First-principles data

At the optB88-vdW//rev-vdW-DF2 level, the reaction 4 AlH3(N(CH3)3)(g) + RuOF4(g) → Ru(s) + 4 AlF(g) + 4 N(CH3)3(g) + 5 H2(g) + H2O(g) (remark: this method missed its lab check, putting depositions too far uphill) shows a ZPE-uncorrected reaction energy (electronic energies only) of -4.08 eV, a Δ_rG at 200 °C, p_i = 1 bar for every gas of -10.08 eV, a Δ_rG at 300 °C, p_i = 1 bar for every gas of -11.27 eV and a Δ_rG at 400 °C, p_i = 1 bar for every gas of -12.47 eV.
At the RPBE//rev-vdW-DF2 level, the reaction MoO2I2(g) + 2 H2(g) → Mo(s) + I2(g) + 2 H2O(g) (remark: this method missed its lab check, putting depositions too far uphill) shows a ZPE-uncorrected reaction energy (electronic energies only) of 0.90 eV, a Δ_rG at 200 °C, p_i = 1 bar for every gas of 1.18 eV, a Δ_rG at 300 °C, p_i = 1 bar for every gas of 1.17 eV and a Δ_rG at 400 °C, p_i = 1 bar for every gas of 1.16 eV.
At the optB88-vdW//rev-vdW-DF2 level, the reaction Rh(acac)(cod)(g) + 3/2 CH3CH(CH3)OH(g) → Rh(s) + 3/2 CH3C(CH3)O(g) + CH2CO(g) + 5 C2H4(g) + CO(g) (acac: acetylacetonate, cod: 1,5-cyclooctadiene) (remark: this method missed its lab check, putting depositions too far uphill) shows a ZPE-uncorrected reaction energy (electronic energies only) of 5.69 eV, a Δ_rG at 200 °C, p_i = 1 bar for every gas of -0.05 eV, a Δ_rG at 300 °C, p_i = 1 bar for every gas of -1.12 eV and a Δ_rG at 400 °C, p_i = 1 bar for every gas of -2.17 eV.
At the r²SCAN+rVV10//rev-vdW-DF2 level, the reaction Ir(C2H4)2Cp(g) + 1/4 CH3OH(g) → Ir(s) + CpH(g) + 2 C2H4(g) + 1/4 CO(g) (remark: this method missed its lab check, putting depositions too far uphill) shows a ZPE-uncorrected reaction energy (electronic energies only) of 0.50 eV, a Δ_rG at 200 °C, p_i = 1 bar for every gas of -1.16 eV, a Δ_rG at 300 °C, p_i = 1 bar for every gas of -1.48 eV and a Δ_rG at 400 °C, p_i = 1 bar for every gas of -1.79 eV.